Ta2ZrN3 in P-6m2 by LDA (VWN) → near-Fermi-level density of states (DOS, window half-width ≈ 0.4 eV) 0.371 states/eV per atom
CsBa2 in P63/mmc, no. 194 by PW91 → near-Fermi-level density of states (DOS, window half-width ≈ 0.4 eV) 1.013 states/eV per atom
FeGe2 in Fmmm, no. 69, +2% biaxial strain in the (001) plane, other dimensions held by GGA-PBE → near-Fermi-level density of states (DOS, window half-width ≈ 0.4 eV) 0.447 states/eV per atom, highest spin magnetic moment among all atomic sites 1.425 μB [experiment: unstrained FeGe2 (I4/mcm): ordered moment 1 μB (for Fe, 4.2 K, approximate)]
VPt3Se8 in P-3m1, no. 164, +2% uniaxial strain along [1-100] by optB86b-vdW → near-Fermi-level density of states (DOS, window half-width ≈ 0.4 eV) 0.392 states/eV per atom, spin polarization around the Fermi energy 41.52 %, highest spin magnetic moment among all atomic sites 1.626 μB
Ni by AM05 (remark: doubtful: the average over energy may be far from the value at the Fermi level itself, and can even change the other way) → near-Fermi-level density of states (DOS, window half-width ≈ 0.4 eV) 2.201 states/eV per atom
Ga13Ge2 in R-3m by r2SCAN+SOC (remark: doubtful) → near-Fermi-level density of states (DOS, window half-width ≈ 0.4 eV) 0.247 states/eV per atom
Ag5Pb2O6 in P-31m, no. 162, +6.75% shear strain between [0001] and [11-20] by GGA-PBEsol → near-Fermi-level density of states (DOS, window half-width ≈ 0.4 eV) 0.110 states/eV per atom, energy relative to the unstrained structure 1.904 meV per atom, shear stress τ 0.628 GPa
Co3Se4 in Fd-3m, no. 227, on the lattice of Co3S4 by GGA-PBE → near-Fermi-level density of states (DOS, window half-width ≈ 0.4 eV) 0.487 states/eV per atom
Al4Zr2C5 in R-3m, no. 166 by r²SCAN → near-Fermi-level density of states (DOS, window half-width ≈ 0.4 eV) 0.152 states/eV per atom
ordered TiMoSe0.5Te3.5 in P3m1, no. 156, -2.4% biaxial strain in the (0001) plane by rev-vdW-DF2 → near-Fermi-level density of states (DOS, window half-width ≈ 0.4 eV) 0.555 states/eV per atom, energy relative to the unstrained structure 10.87 meV per atom, average in-plane stress (tensile positive) -2.689 GPa
rock-salt InP in Fm-3m, no. 225 by PBE+D4 → near-Fermi-level density of states (DOS, window half-width ≈ 0.4 eV) 0.458 states/eV per atom, Voigt–Reuss–Hill shear modulus 41.51 GPa, Young's modulus E in the Hill approximation 106.7 GPa, Voigt-Reuss-Hill Poisson ratio ν_VRH 0.285, aggregate compressional wave velocity V_P 4.850 km s⁻¹, S-wave velocity of the polycrystalline material 2.658 km s⁻¹ [experiment: InP (F-43m): shear modulus 34 GPa, Young's modulus 86 GPa, Poisson's ratio 0.36; InP (zincblende, F-43m): longitudinal speed of sound 5.13 km/s (300 K), transverse speed of sound 3.1 km/s (300 K)]
Ba2YCu3O8 in P4/mmm, no. 123, +2% biaxial strain in the (001) plane by GGA-PBEsol → near-Fermi-level density of states (DOS, window half-width ≈ 0.4 eV) 0.547 states/eV per atom, energy relative to the unstrained structure 9.317 meV per atom, average in-plane stress (tensile positive) 6.285 GPa
spinel CuCrTiS4 in Imma, no. 74, -0.5% biaxial strain in the (100) plane by DFT-LDA → near-Fermi-level density of states (DOS, window half-width ≈ 0.4 eV) 0.330 states/eV per atom, spin polarization around the Fermi energy 36.67 %, highest spin magnetic moment among all atomic sites 3.040 μB
Sr3ZrRuO7 in I4mm, no. 107 by GGA-PBEsol (remark: doubtful) → near-Fermi-level density of states (DOS, window half-width ≈ 0.4 eV) 0.274 states/eV per atom
Ta4NbWCN5 in Pm, no. 6, +1.5% uniaxial strain along [010] by GGA-PBE → near-Fermi-level density of states (DOS, window half-width ≈ 0.4 eV) 0.152 states/eV per atom, energy relative to the unstrained structure 4.630 meV per atom, σ_uniaxial (tensile > 0) 8.610 GPa
V2W5N7 in Amm2, no. 38, +3% shear strain between [010] and [001] by GGA-PBE → near-Fermi-level density of states (DOS, window half-width ≈ 0.4 eV) 0.504 states/eV per atom, energy relative to the unstrained structure 6.475 meV per atom, shear stress τ 6.969 GPa